Computed values

Formula & Case & Method & Remark & Result \\
\hline
gas-phase reaction InH2(nPr) → InH2 + nPr & - & ωB97M-V//PBE0-D3(BJ) & not checked against measurements & bond dissociation enthalpy at 298 K 253.4 kJ/mol; Gibbs energy of reaction at 298 K and 1 bar 204 kJ/mol; Gibbs energy of reaction at 500 K and 1 bar 170 kJ/mol; Gibbs energy of reaction at 700 K and 1 bar 137 kJ/mol \\
gas-phase reaction SbMe2(tBu) → SbMe2 + tBu & - & CCSD(T)//PBE0-D3(BJ) & - & bond dissociation enthalpy at 298 K 222.9 kJ/mol \\
gas-phase reaction AlEt3(CO) → AlEt3 + CO & - & r2SCAN-D4//PBE0-D3(BJ) & this method missed its lab check & bond dissociation enthalpy at 298 K 44.0 kJ/mol \\
gas-phase reaction IrH(PF3)4 → IrH(PF3)3 + PF3 & - & ωB97M(2)//PBE0-D3(BJ) & not checked against measurements & bond dissociation enthalpy at 298 K 174.9 kJ/mol \\
gas-phase reaction Ge(acac)2 → Ge(acac) + acac & acac: acetylacetonato & ωB97M-V//PBE0-D3(BJ) & not checked against measurements & bond dissociation enthalpy at 298 K 348.6 kJ/mol; Gibbs energy of reaction at 298 K and 1 bar 289 kJ/mol; Gibbs energy of reaction at 500 K and 1 bar 246 kJ/mol; Gibbs energy of reaction at 700 K and 1 bar 203 kJ/mol \\
gas-phase reaction YFCl2 → YCl2 + F & - & ωB97M(2)//PBE0-D3(BJ) & not checked against measurements & bond dissociation enthalpy at 298 K 651.3 kJ/mol \\
the gas-phase reaction W(CO)5(NH3) → W(CO)4(NH3) + CO & - & CCSD(T)//PBE0-D3(BJ) & - & bond dissociation enthalpy at 298 K 165.4 kJ/mol \\
gas-phase reaction Ti(tBu)(NMe2)3 → Ti(NMe2)3 + tBu & - & ωB97M(2)//PBE0-D3(BJ) & - & bond dissociation enthalpy at 298 K 237.0 kJ/mol \\
the gas-phase reaction Zn(Me-amd)2 → Zn(Me-amd) + Me-amd & Me-amd: N,N'-dimethylacetamidinato & ωB97M-V//PBE0-D3(BJ) & not checked against measurements; unsure, as CCSD(T) disagrees & bond dissociation enthalpy at 298 K 357.8 kJ/mol; Gibbs energy of reaction at 298 K and 1 bar 301 kJ/mol; Gibbs energy of reaction at 500 K and 1 bar 259 kJ/mol; Gibbs energy of reaction at 700 K and 1 bar 217 kJ/mol \\
the gas-phase reaction YCp2Ph → YCp2 + Ph & - & r2SCAN-D4//PBE0-D3(BJ) & not checked against measurements & bond dissociation enthalpy at 298 K 321.7 kJ/mol \\
gas-phase reaction HfF(OH)3 → HfF(OH)2 + OH & - & CCSD(T)//PBE0-D3(BJ) & not checked against measurements & bond dissociation enthalpy at 298 K 549.3 kJ/mol \\
the gas-phase reaction InMe3(NH2Me) → InMe3 + MeNH2 & - & r2SCAN-D4//PBE0-D3(BJ) & this method missed its lab check & bond dissociation enthalpy at 298 K 72.7 kJ/mol \\
gas-phase reaction W(PF3)4 → W(PF3)3 + PF3 & - & PBE0-D3(BJ) & this method missed its lab check & bond dissociation enthalpy at 298 K 182.3 kJ/mol; reaction entropy at 298 K and 1 bar 170 J/(mol K) \\
the gas-phase reaction YCp2(iBu) → YCp2 + iBu & - & ωB97M(2)//PBE0-D3(BJ) & not checked against measurements & bond dissociation enthalpy at 298 K 286.0 kJ/mol \\
gas-phase reaction GeCl3(NiPr2) → GeCl3 + NiPr2 & - & r2SCAN-D4//PBE0-D3(BJ) & not checked against measurements & bond dissociation enthalpy at 298 K 259.5 kJ/mol \\
gas-phase reaction BHMe2 → BMe2 + H & - & ωB97M(2)//PBE0-D3(BJ) & not checked against measurements & bond dissociation enthalpy at 298 K 435.3 kJ/mol \\